{"formula": "Pt3Sn(0001) slab", "sg": "P63/mmc", "case": "6.9 Å film", "xc": "HSE06", "mean density of states in a window of roughly ±0.2 eV centred on E_F [states/eV per atom]": 0.658}
{"formula": "ScCoGa3", "sg": "Pm-3m", "case": "neutral missing Co atom, 30-atom cell, from the pure elements", "xc": "r2SCAN", "formation energy [eV]": 1.41}
{"formula": "Nb2VAu", "sg": "P4/mmm", "case": "Ta substituting for Nb, 25% Ta", "xc": "r2SCAN", "mean density of states in a window of roughly ±0.4 eV centred on E_F [states/eV per atom]": 0.894}
{"formula": "TiMnSe4", "sg": "C2/m", "case": "sheet, 2 layers", "xc": "HSE06", "remark": "doubtful: this k-mesh is coarse for a metal", "E_vac − E_F [eV]": 5.59}